DFT results

When F on O's site next to Si on Ge's site in rutile GeO2 [P42/mnm] (charge +1, C2v symmetry, atom: the defect's Si, with 5 O and 1 F as neighbours) is calculated with r²SCAN, the Einstein wavenumber ν̃_E in the stiffest direction with the remaining atoms held fixed is 580 cm-1, the Einstein wavenumber along the intermediate principal axis (all other atoms fixed) is 501 cm-1 and the ν̃_E (softest axis, all other atoms fixed) is 496 cm-1.
When a shorted capacitor of polar (Pca21) Hf0.5Zr0.5O2 (001) between Ta-ended TaN(111) electrodes (8 cation planes thick, ordered alloy, rock-salt TaN strained to fit the film, abrupt single-domain model, polarization counted from cubic fluorite, with 1/2 O removed and 1/2 F added for each outermost cation at its top interface, polarized toward the top interface) is calculated with TASK on r²SCAN+rVV10 geometries (remark: not checked against measurements; an electrode reconstructed), the E_z in the film (+z along the out-of-plane polarization) is 4.7 MV/cm.
We ran r²SCAN on an O atom (bonded to 4 In; 2.78 Å from the defect) at two interstitial H from a split H2 (charge 0; as one H on metal and a hydroxyl; the metals nearest to either H are In at 1.9 Å, In at 2.0 Å, In at 2.5 Å, In at 2.6 Å and In at 2.7 Å) in amorphous multicomponent oxide with In, Ga and Zn cations in a mole ratio of 10:1:1 (remark: such values missed their lab check; a learned potential made the glass) and found that its ¹⁷O quadrupole coupling C_Q (eQV_zz/h) is 2.03 MHz and its EFG asymmetry parameter η is 0.59.
We ran LAK ΔSCF on r²SCAN geometries on an In atom (with a share of the trapped electrons; neighbours O at 2.11, 2.19, 2.26 and 2.57 Å; nearest metal Zn at 2.57 Å; 1.8 Å from the defect) at an O vacancy holding one H (charge -1; as H on metal; the missing O was bonded to 1 In and 2 Zn; nearest metals Zn at 1.2 Å, In at 1.8 Å, Zn at 2.0 Å, Zn at 3.2 Å and Zn at 3.3 Å) in amorphous In-Ga-Zn oxide (In:Ga:Zn = 2:1:3) (remark: not checked against measurements; a learned potential made the glass; it may ionize in a larger cell; metals trap two of the electrons, and in HSE06 such forms are almost never as stable as charge +1; without the cell's charged background, about 0.2 eV higher per unit of positive charge) and found that its ΔBE(In 3d) relative to the In mean in the defect-free film is -0.60 eV.
When the reaction Ca-O + H2 → Ca-H + H-O of one molecule with one Ca-O bond in amorphous CaMgSi2O6 (at one 2.47 Å bond picked as typical, with the attacked Ca bonded to 5 O, and the leaving O to 1 Si, 2 Mg and 1 Ca at angles of 92°, 97° and 117° to the bond) is calculated with r²SCAN on r²SCAN+rVV10 geometries (remark: the same calculation in r2SCAN+rVV10 missed its lab check on reaction energies; a learned potential made the glass; other bonds change too; the search is unsure in glasses with a metal; includes a lasting rearrangement of the glass), the energy of reaction from the separated gas molecule and glass, negative when energetically favored is 2.40 eV.
We ran PBEsol ΔSCF on r²SCAN+rVV10 geometries on a C atom (bonded to 2 H and 2 C) of intact adsorbed CpH on pristine Rh(111) (coverage = 1.01/nm2) (remark: not checked against measurements) and found that its core-level C 1s binding-energy shift (relative to C bonded to 2 H and 2 C in gaseous CpH, after adding the adsorbate-free surface's work function) is -1.52 eV.
When a Si substitutional on Al (Si_Al) in α-aluminum oxide (net magnetization 1 μB (q = 0), 0 μB (q = -1), metastable geometry for q = 0) is calculated with HSE (remark: it has rearranged away from the named sites; one charge is never the lowest (negative U); such barriers missed their lab check, and real ones can be far lower), the classical barrier to electron trapping by the defect in charge state 0, from configuration-coordinate curves is 0.03 eV, the Marcus electron-capture barrier, q = 0 is 0.02 eV and the activation barrier for capture of a hole at charge -1, Marcus model is 1.76 eV.
When the band of the wag of NH2 bonded to Hf and Si (mixed with the twist of NH2 bonded to Hf and Si; the higher in wavenumber of 2 such; one mode per cell) at the reacting site after the step N-HfCl2(NH2)* + NH3 → N-HfCl(NH2)2* + HCl (earlier: HfCl4 binds at N-H and loses Cl as HCl, then NH3 replaces the grafted group's Cl with NH2, releasing HCl) on (0001) face of beta-Si3N4 carrying 6.0 NH2 sites and 6.0 NH sites per nm² (1.5 nm² surface cell) is calculated with GGA-PBEsol (remark: not checked against measurements; the product may have lower forms; rough, from few k-points), the absolute IR intensity A per cell (E ∥ surface, both directions summed) is 310 km/mol.